Computed values

Si-O scission by H$_3$PO$_4$(aq) in SiF$_3$-OSn(OH)$_3$ (Sn silicate cluster), 3 further explicit waters, etchant at 1 mol/L, associative path / ωB97M-V/SMD//B3LYP-D4 (remark: this method missed its lab check; in ωB97M-V/SMD it lies below a neighboring minimum, so is no barrier from that side; includes the metal's uptake of water; the metal may hold too few waters; forms with a further bridge, which can be much lower, were left out) / Gibbs energy of the fourth transition state relative to the separated reactants (H transfer, 25 °C): -43.1 kJ/mol
Ta–O bond-breaking step in the wet etching of Ta$_2$O$_5$ (modeled by the TaO(OH)$_2$-OTaO(OH)$_2$ cluster) by aqueous HO$_2$⁻ with retention of the etchant's O–O bond, 3 further explicit waters, etchant at 1 mol/L, a path on which the metal first binds the new group / ωB97M-V/SMD//B3LYP-D4 (remark: this method missed its lab check; includes the metal's uptake of water; the metal may hold too few waters; forms with a further bridge, which can be much lower, were left out) / Gibbs energy of the fourth transition state relative to the separated reactants (2 H transfers, 25 °C): -106.5 kJ/mol / Gibbs energy of the fourth intermediate relative to the separated reactants (with the bond whole and a new group other than water on the metal, 25 °C): -159.1 kJ/mol / Gibbs energy of the product complex relative to the separated reactants (25 °C): -130.5 kJ/mol
the aqueous cleavage of the Si-N bond of SiF3-N(SiH3)2 (a cluster model of silicon nitride) by water, 6 further explicit waters, in pure water, associative path / r²SCAN-D4/SMD//B3LYP-D4 (remark: this method missed its lab check) / Gibbs energy of the fourth transition state relative to the separated reactants (Si-N breaks, 25 °C): 5.8 kJ/mol / Gibbs energy of the product complex relative to the separated reactants (25 °C): -26.8 kJ/mol
aqueous-phase silicon–nitrogen bond scission by two HF in silicon nitride modeled as the Si(NH$_2$)F$_2$-NHSiH$_3$ cluster, 3 further explicit waters, etchant at 1 mol/L, its parts already together, associative path / LC-ωPBE-D3(BJ)/SMD//B3LYP-D4 (remark: this method missed its lab check; no saddle was found, so a constrained structure stands in for it) / Gibbs energy of the fourth transition state relative to the separated reactants (Si-N breaks, 25 °C): -59.0 kJ/mol
aqueous cleavage of the Ti-N bond of Ti(OOH)(OH)2-NHTi(OH)3 (a cluster model of titanium nitride in peroxide) by H2O2 (keeping its O-O bond), 3 further explicit waters, etchant at 1 mol/L, a path on which the metal first binds the new group / ωB97M-V/SMD//B3LYP-D4 (remark: this method missed its lab check; the vibrations don't confirm a saddle; includes the metal's uptake of water; the metal may hold too few waters; forms with a further bridge, which can be much lower, were left out) / Gibbs energy of the fourth transition state relative to the separated reactants (Ti-N breaks, 25 °C): -9.8 kJ/mol